{"formula": "Nb-V-Zn compound Nb6VZn", "sg": "I4/mmm", "xc": "PET-OMat-S (machine-learned potential)", "remark": "without LO-TO splitting", "highest zone-center phonon [cm-1]": 226}
{"formula": "LiCdSeCl", "sg": "R3m", "xc": "DFT-PBEsol", "remark": "without LO-TO splitting", "highest zone-center phonon [cm-1]": 316}